DFT results

[r2SCAN+U] KCuO2 (space group P4/mbm, #127): mass density = 4.01 g/cm³, energy relative to competing phases = 59 meV atom⁻¹
[r²SCAN] FePd2 (space group I4/mmm, #139): mass density = 10.50 g/cm³, energy relative to competing phases = -8 meV atom⁻¹, cohesive energy = 4.44 eV/atom, electronic DOS g(EF) = 0.58 per eV per atom
[r²SCAN] La2NiGe6 (space group Cmce, #64): mass density = 6.83 g/cm³, energy relative to competing phases = 25 meV atom⁻¹, cohesive energy = 4.57 eV/atom, electronic DOS g(EF) = 0.27 per eV per atom
[r2SCAN+rVV10] clinocervantite (SbO2): mass density = 6.72 g/cm³, energy relative to competing phases = -92 meV atom⁻¹, cohesive energy = 4.40 eV/atom; vs lab value: SbO2 (orthorhombic, Pna21): density 6.64 g/cm³ (298 K); SbO2 (phase not stated): cohesive energy 4.1853 eV per atom (0 K)